| formula | space group | case | method | remark | result |
|---|---|---|---|---|---|
| BaSb | P-62m | - | r2SCAN+rVV10 and r2SCAN | - | effective e33 along the optimum direction 0.04 C m⁻²; longitudinal piezoelectric d constant maximised over direction 1.5 pC/N; maximum shear piezoelectric coefficient d 3.0 pC/N; hydrostatic piezoelectric strain coefficient (magnitude) 0.0 pC/N; largest longitudinal piezoelectric voltage constant 17.0 mV m/N; max. coupling kt² 0.0 % |
| WRu₃ | P6₃/mmc | - | r²SCAN | - | phonon cutoff frequency 267 cm^-1; average phonon frequency 170 cm^-1; θD (from mean phonon frequency) 327 K; largest gap in the phonon spectrum 0 cm^-1; zero-point energy 31.7 meV/atom; constant-volume specific heat (Cv, 298 K) 0.193 kJ/(kg K) |
| BiGeTe₃ | P-31m | - | r2SCAN and r2SCAN+rVV10 | - | highest polar longitudinal optical phonon frequency 232 cm^-1 |
| Ca₃In₂P₄ | Pnnm | - | r2SCAN + SOC | - | intrinsic a-axis conductivity normalised by the relaxation time τ at 600 K 6.9e-05 ×10¹⁸ per Ω m s; intrinsic a-axis conductivity normalised by the relaxation time τ at 900 K 0.0046 ×10¹⁸ per Ω m s; σb/τ (undoped, 600 K) 2.5e-05 ×10¹⁸ per Ω m s; σb/τ (undoped, 900 K) 0.0018 ×10¹⁸ per Ω m s; conductivity-to-relaxation-time ratio (undoped, c direction, 600 K) 0.00011 ×10¹⁸ per Ω m s; conductivity-to-relaxation-time ratio (undoped, c direction, 900 K) 0.0092 ×10¹⁸ per Ω m s |
| NaPr₂(SO₄)₂F₃ | C2/c | - | HSE06 | - | electronic dielectric constant 2.67; refractive index (RI) 1.63; Δn 0.034; below-bandgap Fresnel reflectance 0.058; electronic polarizability volume 17.2 Å³ per formula unit |
| thallium cobalt trichloride (TlCoCl₃) | P6₃/mmc | - | r2SCAN+U | has imaginary modes | softest phonon mode frequency (negative if unstable) -16 cm^-1 |
| ZnGaON | Pmc21 | - | r²SCAN | - | phonon cutoff frequency 751 cm^-1; ωLO,max at Γ 751 cm^-1; average phonon frequency 363 cm^-1; θD (from mean phonon frequency) 696 K; largest gap in the phonon spectrum 58 cm^-1; zero-point energy 67.4 meV/atom |
| lithium fluorosulfonate (LiSO₃F) | C2/m | holes | r2SCAN + SOC | The holes are so heavy that they may hop rather than move in bands, which the calculation assumes | maximum power factor per unit relaxation time (PF/τ) at 300 K 5.1 ×10¹⁰ W/(m K² s); maximum power factor per unit relaxation time (PF/τ) at 600 K 5.4 ×10¹⁰ W/(m K² s); maximum power factor per unit relaxation time (PF/τ) at 900 K 4.6 ×10¹⁰ W/(m K² s) |
| MgMnTeO₆ | P312 | - | r2SCAN+U | - | 1D u_rms(Mg) at 298 K 0.079 Å; 1D u_rms(Mn) at 298 K 0.057 Å; 1D u_rms(Te) at 298 K 0.054 Å; 1D u_rms(O) at 298 K 0.071 Å |
| Ba2Pd(AsO4)2 | C2/m | electrons | r2SCAN + SOC | - | thermoelectric power (TEP) at 900 K with doping of 1e+18 per cubic centimetre -763 uV/K; thermoelectric power (TEP) at 900 K with doping of 1e+19 per cubic centimetre -564 uV/K; thermoelectric power (TEP) at 900 K with doping of 1e+20 per cubic centimetre -365 uV/K; thermoelectric power (TEP) at 900 K with doping of 1e+21 per cubic centimetre -159 uV/K |
| GeSi | P-3m1 | at 600 K | r²SCAN | - | wavenumber below which modes carry 50% of the heat in a polycrystal with 100 nm grains 110 cm^-1; wavenumber below which modes carry 90% of the heat in a polycrystal with 100 nm grains 232 cm^-1 |
| ZnCrN2 | Pna21 | - | r²SCAN | - | 1D u_rms(Zn) at 298 K 0.078 Å; 1D u_rms(Cr) at 298 K 0.064 Å; 1D u_rms(N) at 298 K 0.073 Å |